{"compound": "cubic HfRh₃B", "space_group": "Pm-3m, #221", "system": "(111) facet, terminated by half a plane of B, with HfRh₃ beneath", "method": "r2SCAN", "shift of the outer B atoms toward the vacuum, relative to the slab midplane [angstrom]": -0.04}